HSE06@PBE run on Cd1 O2 Zn1, (11-20) film, thickness: approx. 8 Å, indexing: ordered cell, substitution: Hg for outermost Cd finished: electron affinity χ = 5.02 eV
DFT-PBE run on monoclinic Cu2SnS3, (0 1 0)-oriented surface, t_film = 11.3 Å finished: electron affinity χ = 4.68 eV
PBE+D3(BJ) run on beta-Si3N4, (0001)-oriented surface, t_film = 5.9 Å finished: electron affinity χ = 3.88 eV; vs experiment: Si3N4 (amorphous): electron affinity 2.1 eV
DFT (LDA) run on As3 In4 N1 (space group R3m), (11-20)-oriented surface, t_film = 10.2 Å finished: electron affinity χ = 4.78 eV
DFT-HSE06 run on Mo1 Se4 W1, Cr_W in a sheet, doped with 12.5% chromium (remark: doubtful) finished: electron affinity χ = 3.88 eV
revPBE+D3(BJ) run on Al2 As2 Ga1 P1 (space group Imm2), (0 1 0)-oriented surface, t_film = 18.0 Å finished: electron affinity χ = 4.18 eV
r2SCAN+D4 run on α-cristobalite SiO2 (space group P41212), (001) surface, 8.9 Å film finished: electron affinity χ = 4.30 eV; vs experiment: SiO2 (amorphous): electron affinity 0.9 eV (300 K, approximate)
DFT-PBEsol run on Al1 As1 Ga2 P2 (space group I-4m2), (1 0 0)-oriented surface, t_film = 3.9 Å finished: electron affinity χ = 3.74 eV